Simulation summary

Compound	Space group	Case	Method	Remark	Result
gas-phase reaction Sc(N(CH3)2)3 → ScH(N(CH3)2)2 + CH3NCH2	-	-	optB88-vdW//PBE0-D3(BJ)	the same calculation in ωB97M-V missed its lab check on main-group barriers; the saddle lies below the separated products	enthalpy barrier at 298 K for one step 93.8 kJ/mol
clean Si(001)-2×1	-	band of the skeletal bend at C bonded to four Si (mixed with the C-Si stretch of SiH3 bonded to C; one mode per cell) at the reacting site after the step SiH4(g) → SiH3* + H* (at the two atoms of one dimer (bare Si and bare C)), 2.4 nm² cell	r2SCAN+rVV10	not checked against measurements; this method's intensities are noisy on Si and Ge, and weak ones by twofold or more; the structure has an imaginary mode, so may not be a minimum; the product may have lower forms	IR intensity per cell from the dynamic dipole normal to the surface 2.9 km/mol
the gas-phase reaction SiCl3(CH2CH2CH3) + Si(OH)3(Si(OH)3) → Si(OH)3(SiCl2(CH2CH2CH3)) + SiCl(OH)3	-	second reactant: a molecular model of an oxygen vacancy, which is an Si-Si bond; surface modeled: silica	ωB97X-D3(BJ)	-	Si-Si distance (new bond in the first product) 2.32 Å; Si-Si Mayer bond order (new bond in the first product) 0.88; partial charge on the reaction-site silicon of the first product (Hirshfeld) 0.27 e; Si-Cl distance (new bond, second product) 2.06 angstrom; second-product Mayer bond order for the newly created Si–Cl bond 1.13; Hirshfeld atomic charge of Si in the second reaction product 0.52 e
alpha-Al2O3	R-3c	Nb on Al's site, charge +2	HSE	-	on-site IFC of Nb (softest axis) 32.0 eV/Å²; on-site force constant of Nb along the intermediate principal axis 40.3 eV/Å²; Nb self-force constant along the stiffest principal axis 40.3 eV/Å²
B2 OsAl	-	averaged over orientations, single crystal with fully diffuse surfaces	PBEsol + a Boltzmann size-effect model	not checked against measurements; its bulk resistivity comes from a calculation that missed its lab check	295 K resistivity of a square nanowire, 5 nm × 5 nm cross-section 17.4 μΩ-cm; 295 K resistivity of a square nanowire, 10 nm × 10 nm cross-section 11.7 μΩ-cm; 295 K resistivity of a square nanowire, 20 nm × 20 nm cross-section 8.78 μΩ-cm; 295 K resistivity of a square nanowire, 50 nm × 50 nm cross-section 7.14 μΩ-cm
heavily tin-doped β-Ga2O3 (C2/m) with dopants occupying 4.17% of the gallium sites (1.6×10²¹ atoms/cm³)	-	periodic array of neutral dopants, site beside 6 O, at the undoped r2SCAN lattice, site symmetry m, no spin-orbit coupling	HSE06 on r2SCAN geometries	not checked against measurements	Fermi level referenced to the CBM in the charged, jellium-compensated undoped cell with as many conduction electrons 1.434 eV
EtNH2 adsorbed on β-Si3N4(0001) with 6.0 NH2 and 6.0 NH per nm²	-	coverage 0.67 per nm², intact	HSE06-D3//r2SCAN+rVV10	not checked against measurements	E_slab+ads − E_slab − E_ads,free -0.40 eV
unpassivated clean GaN(10-10) surface	-	neutral O atom on N's site, 1.32 nm² cell	r2SCAN+rVV10	the reference has a trapped carrier, so it depends on that one's depth	Bader charge of the O atom (in the top atomic layer) -1.33 e; Bader charge of the O atom (in the second atomic layer) -1.34 e; Bader charge of the O atom (in the fourth atomic layer) -1.35 e; Bader charge of the O atom (in the sixth atomic layer) -1.35 e
gaseous WOBr	-	name: bromooxotungsten	ωB97M-V without VV10//ωB97X-D3(BJ)	not checked against measurements	mean static electronic polarizability ⟨α⟩ 10.1 Å³
isolated neutral Ga–Ir diatomic system	-	lowest electronic state found, spin-unrestricted	scalar-relativistic ωB97M-V	unlike r2SCAN's	number of unpaired electrons (nα − nβ) at r = 1.6 Å 0.00
Cl-covered Si(001)-2×1	-	neutral Te atom on Si's site, 2.36 nm² cell	rev-vdW-DF2//r2SCAN+rVV10	r2SCAN+rVV10 missed its lab check	E_seg(9→2), negative = favourable -0.41 eV; third-layer segregation energy between the dimer rows, referenced to the ninth layer, negative if favourable -0.05 eV; E_seg, 9th → 4th layer, between dimer rows (negative if favorable) -0.15 eV; energy change on moving the atom from the ninth to the fourth layer, beneath a dimer row 0.01 eV; ΔE(9→6), negative when favorable 0.02 eV; segregation energy from the ninth atomic layer to the top atomic layer, with that site's Cl gone to the gas as ½ Cl2 (negative if favourable) 0.01 eV
gas-phase dissociative electron attachment e⁻ + ZnEt(vinyl) → ZnEt⁻ + C2H3	-	-	CCSD(T)//ωB97X-D3(BJ)	not checked against measurements	minimum energy thermochemically required for the reaction at 0 K 2.70 eV
H substituting for one Al atom in the outermost atomic layer of Al-terminated θ-CuAl2(001)	-	H sits at the side of the vacancy, whose formation is included	RPBE on rescaled rev-vdW-DF2 geometries	the same calculation in rev-vdW-DF2 missed its lab check on pure metals; metastable, as the impurity lies lower away from the site	substitution energy (H taken from gaseous ½ H2, Al returned to solid Al) 0.44 eV; energy change on moving the impurity to this site from an equivalent site 4.7 Å below the surface -0.97 eV
free-standing (101) slab of tetragonal (P42/nmc) ZrO2 with 6 cation layers	-	indexed on a 3.6 × 3.6 × 5.2 Å cell, bare, doped with 2 La for Zr and 1 O vacancy per 45 Å² cell, dopants in the outermost cation layer	PBEsol on r2SCAN+rVV10 geometries	not checked against measurements	dopant solution energy (source: hexagonal La2O3, sink: monoclinic ZrO2) -0.981 eV per La; change in vacuum-level offset upon doping (face nearer the dopants minus far face) -0.44 eV
CH2CHC(O)CHC on the (0001) surface of ruthenium	-	-	rev-vdW-DF2	-	sum of net atomic Bader charges over the adsorbate -1.09 e; Δφ on adsorption at 1.02 nm² per adsorbate -0.51 eV; harmonic ν_max of the adsorbate 3059 cm-1
amorphous In-Ga oxide (In:Ga = 1:2)	-	In atom (neighbours O at 2.13, 2.18, 2.22, 2.25 and 2.26 Å; H at 2.06 Å; nearest metal Ga at 3.08 Å; 2.06 Å from the defect) at an O vacancy holding one H (charge 0; as H on metal; the missing O was bonded to 2 In and 1 Ga; nearest metals Ga at 1.8 Å, In at 2.2 Å, In at 2.3 Å, Ga at 3.0 Å and Ga at 3.4 Å)	HSE06 on r2SCAN geometries	a learned potential made the glass; this form is never the stable one in HSE06	local s spin magnetization inside the PAW sphere 0.003 electrons; p-orbital spin population in the atom's PAW sphere 0.005 electrons; d spin density integrated over the atom's PAW sphere 0.002 electrons
Cu at the coincidence-site interface formed by Ru(0001) and 3C-SiC(111) with Si termination	-	most stable site, one solute atom per 0.76 nm², matched at 4:3 surface cells, rotated by 30°, SiC strained by 1.4% and 1.4%	r²SCAN	an idealized interface, with no sites tried inside the SiC	nearest Si neighbour distance from the Cu solute 2.40 angstrom; nearest Ru neighbour distance from the Cu solute 2.63 angstrom; nearest C neighbour distance from the Cu solute 3.29 angstrom; net atomic charge of the Cu solute (Bader) -0.05 e; Hirshfeld magnetic moment on the Cu solute atom 0.00 μ_B; copper solute atomic volume from Voronoi analysis 14.3 Å³
a free-standing (001) film of 6 cation layers cut from polar orthorhombic (Pca21) HfO2	-	polar axis c, 1×2 cell, with 2 × (OH⁻ added on the positive face and H⁺ added on the negative face), doped with 1 La for Hf and 1 F for O per 52 Å² cell, dopants in the outermost cation layer at the polarization's negative face	r2SCAN on r2SCAN+rVV10 geometries	not checked against measurements; sensitive to the arrangement of H	vacuum-level step change ΔΔE_vac (doped minus undoped, positive minus negative side of the polarisation) 0.23 eV
reaction Mo((CH3)3CN)2(N(CH3)2)* → Mo((CH3)3CN)(N(CH3)2)* + (CH3)3CN* on Mo(111)	-	-	rev-vdW-DF2	-	Mo-N separation at the saddle point for the dissociating bond 2.62 angstrom; magnitude of the TS imaginary frequency with the slab atoms held fixed 114 cm-1; Q_ads^TS (Bader, net) -1.45 e; E_ZPE(TS) − E_ZPE(IS) -0.02 eV
O⁻ production by DEA to gas-phase GeOI2 with GeI2 as the neutral fragment	-	-	CCSD(T)//ωB97X-D3(BJ)	not checked against measurements	minimum energy thermochemically required for the reaction at 0 K 2.28 eV
aqueous [Ru(C2H3O2)2(H2O)4]⁺	-	octahedral, doublet, ligand bound by 2 carboxyl O; ligand, in any protonation state: acetate	B3LYP-D4/C-PCM with 12 explicit outer waters	-	mean coordination bond length ⟨Ru–O(carboxyl)⟩ 2.035 angstrom; average Ru–Ow bond distance 2.066 angstrom; number of hydrogen bonds donated to outer-sphere water molecules 6; number of H-bonds accepted from outer-shell waters 3
gaseous Si(OtBu)4	-	-	PBE0-D3(BJ)	-	interatomic distance between the central silicon atom and the oxygen atom of the ligand 1.625 angstrom; IAO partial charge of the central Si atom 1.76 e; Bader charge of the central Si atom 3.28 e
amorphous oxide with a metal composition of In:Ga:Zn = 4:2:3	-	In atom (with a share of the trapped electrons; neighbours O at 2.14, 2.15 and 2.24 Å; nearest metal Zn at 2.52 Å; 1.83 Å from the defect) at an O vacancy holding one H (charge -1; as H on metal; the missing O was bonded to 1 In, 1 Ga and 1 Zn; nearest metals Zn at 1.8 Å, In at 1.8 Å, In at 2.8 Å, In at 2.9 Å and Ga at 3.1 Å)	LAK on r2SCAN geometries	such values missed their lab check, which had only other elements; a learned potential made the glass; metals trap two of the electrons, and in HSE06 such forms are almost never as stable as charge +1	¹¹⁵In quadrupolar coupling constant C_Q -465 MHz; EFG asymmetry parameter η 0.33
bare RuAl(110)	-	O atom (in CO; bonded to C) of reacted tricarbonyl(2,3-dimethylbutadiene)ruthenium (split into C8H10O2Ru (on Al and Ru) and CO (on Ru)), coverage 1.00 per nm²	r2SCAN+rVV10	other products may be lower	internuclear distance of the oxygen-carbon bond 1.19 angstrom; height above the topmost non-hydrogen atom of the adsorbate-free surface 2.6 angstrom